Computed values

- Sr2CaMgF8 (I4/mmm): LDA (remark: doubtful: the cell and its end members may not have kept one structure) alloy formation enthalpy from the P4/mmm parent compounds SrCaF$_{4}$ and SrMgF$_{4}$ 2.778 meV/atom